Simulation summary

BeP2 (C2/c), Cl substituting for P (site 1 of 5), 1 in 48 by DFT-r2SCAN → substitutional energy 1.43 eV
Ca3Zn2As4 (C2/m), indium at the zinc position (In_{Zn}), 1 in 8 by PET-OMat-S (machine-learned potential) → substitutional energy 0.55 eV
MgHg3SeTe3 (R3m), arsenic at the tellurium position (As_{Te}) (next to 1 Hg and 3 Mg), 1 in 12 by DFT-r2SCAN → substitutional energy 1.46 eV
ScZrTe (P4/nmm), Hf substituting for Sc, 1 in 8 by DFT-HSE06 → substitutional energy 1.07 eV
La2PtN2 (I4/mmm), carbon at the nitrogen position (C_{N}), 1 in 10 by DFT-PBEsol → substitutional energy 2.91 eV
Cs2MoBr6 (Fm-3m), tellurium at the bromine position (Te_{Br}), 1 in 24 by SevenNet-0 (machine-learned potential) → substitutional energy 1.37 eV
CdIn2O4 (I41/amd), Te substituting for Cd, 1 in 4 by rev-vdW-DF2 (remark: doubtful: it includes the strain energy of another functional's geometry) → substitutional energy 2.59 eV
β-Ti3Au, molybdenum at the gold position (Mo_{Au}), 1 in 8 by OFR2 (remark: doubtful: it includes the strain energy of another functional's geometry) → substitutional energy 1.78 eV
silicon carbide (P3m1), zinc at the silicon position (Zn_{Si}) (site 4 of 5), 1 in 20 by DFT-r2SCAN → substitutional energy 4.38 eV
CuCoGaO4 (Imma), Rh substituting for Co, 1 in 4 by DFT (LDA) (remark: not the ground state; doubtful: it includes the strain energy of another functional's geometry) → substitutional energy 1.82 eV
MgRhCo2C (Pmmm), aluminum at the magnesium position (Al_{Mg}), 1 in 6 by DFT-r2SCAN → substitutional energy -0.73 eV
wurtz-stannite Cu2HgSiS4, gold at the silicon position (Au_{Si}), 1 in 4 by DFT-HSE06 (remark: doubtful: the run may have ended in a false, metastable or unconverged electronic or spin state) → substitutional energy 4.67 eV
HgZnSTe (P63mc), Se substituting for Te, 1 in 8 by DFT (LDA) (remark: doubtful: it includes the strain energy of another functional's geometry) → substitutional energy -0.50 eV
Nb4CoP (P4/mcc), arsenic at the phosphorus position (As_{P}), 1 in 4 by PET-MAD-S 1.6 (machine-learned potential) → substitutional energy 0.89 eV
Y3NiIn2Ga3 (P31m), Al substituting for Ga, 1 in 9 by DFT (LDA) (remark: doubtful: it includes the strain energy of another functional's geometry) → substitutional energy -0.04 eV
TiVAl2 (P4/mmm), Hf substituting for Ti, 1 in 9 by DFT-r2SCAN → substitutional energy 0.36 eV
Na3GaI4 (I4/mmm), zinc at the gallium position (Zn_{Ga}), 1 in 4 by DFT-r2SCAN → substitutional energy 0.89 eV
HfW2C2 (R-3m), P substituting for C, 1 in 14 by DFT-HSE06 → substitutional energy 1.38 eV
NiAs-type SnCu (P63/mmc), Ga substituting for Cu, 1 in 16 by SOGGA (remark: doubtful: it includes the strain energy of another functional's geometry) → substitutional energy 0.25 eV
Hf2VC3 (P-3m1), germanium at the carbon position (Ge_{C}) (next to 3 Hf and 3 V), 1 in 12 by MS-PBEl → substitutional energy 2.03 eV
mitrofanovite Pt3Te4 (R-3m), Fe substituting for Pt (next to 3 Pt and 3 Te), 1 in 12 by DFT-PBEsol → substitutional energy 1.18 eV
Mg2LaZnP3 (P63/mmc), antimony at the phosphorus position (Sb_{P}) (3-fold site), 1 in 18 by DFT-r2SCAN → substitutional energy 0.99 eV
Sr4PtAg (P4/mmm), Cd substituting for Ag, 1 in 4 by PET-OMat-S (machine-learned potential) → substitutional energy 0.24 eV
gallium(II) sulfide (R-3m), tellurium at the sulfur position (Te_{S}), 1 in 26 by r²SCAN+D3(BJ)-ATM → substitutional energy 1.12 eV
Ga3Al2P3Sb2 (Cm), sulfur at the phosphorus position (S_{P}) (site 2 of 2), 1 in 9 by DFT-HSE06 → substitutional energy 0.61 eV
MgHg2Zn5S8 (P3m1), antimony at the zinc position (Sb_{Zn}) (site 4 of 5), 1 in 15 by DFT-HSE06 → substitutional energy 3.48 eV
SbTeBr (P3m1), S substituting for Te, 1 in 9 by DFT (LDA) → substitutional energy -0.08 eV
LaCuIn (P31m), lead at the indium position (Pb_{In}), 1 in 9 by DFT-r2SCAN → substitutional energy 0.11 eV
Y6ZnTe3S2 (C2/m), chlorine at the sulfur position (Cl_{S}), 1 in 6 by DFT-HSE06 → substitutional energy 1.64 eV
Ti4SnBiN2 (P-6m2), As substituting for Bi, 1 in 4 by MACE-MPA-0 (machine-learned potential) → substitutional energy -1.27 eV
CsCl-type ScAu, cadmium at the scandium position (Cd_{Sc}), 1 in 16 by DFT-PBEsol → substitutional energy 0.67 eV
fluorite-type nickel disilicide, tungsten at the nickel position (W_{Ni}), 1 in 16 by SevenNet-0 (machine-learned potential) → substitutional energy 1.10 eV